Computed values

amorphous InGaZnO_x (In/Ga/Zn molar ratio 4/1/1), O atom (bonded to 3 In and 1 Ga; 3.60 Å from the defect) at an O vacancy (charge +2; the missing O was bonded to 4 In; nearest metals In at 2.3 Å, In at 2.3 Å, In at 2.5 Å, In at 2.6 Å and Ga at 3.7 Å); HSE06 on r²SCAN geometries (remark: such values missed their lab check; a learned potential made the glass); nuclear quadrupole coupling constant C_Q of ¹⁷O: 3.08 MHz
benzotriazole adsorbed on bare Cu2O(111), non-dissociative adsorption, θ = 0.81 nm⁻²; ωB97M-V//r²SCAN+rVV10; adsorption energy (negative if bound): -2.01 eV